Computed values

Task: estimate the HSE06 result for In₅AlAs₂Sb₄ (space group Pm).
Answer: theoretical largest energy gap near the Fermi level 0.370 eV and theoretical energy separation between the highest filled and lowest empty states 0.370 eV